First-principles data

crystal  space group  system  theory  remark  threshold energy hν for an absorption coefficient of 1 per micron [eV]
KCuTe  P6_3/mmc  gap: own, wavelength: 589, thickness: 500  r2SCAN+rVV10 with independent particles and r2SCAN+rVV10's gap, where absorption reaches 1 per μm  -  1.17
Si4OCl4  P2/m  -  an independent-particle absorption spectrum (r2SCAN+D4, shifted to HSE06's gap)  by direct transitions alone, 0.28 eV above the indirect gap  2.37
SrAl2P2  P6_3/mmc  -  r2SCAN with independent particles and HSE06's gap, where absorption reaches 1 per μm  by direct transitions alone, 1.39 eV above the indirect gap  2.07
KMgSb  P4/nmm  -  r2SCAN+rVV10 with independent particles and r2SCAN+rVV10's gap, where absorption reaches 1 per μm  -  1.99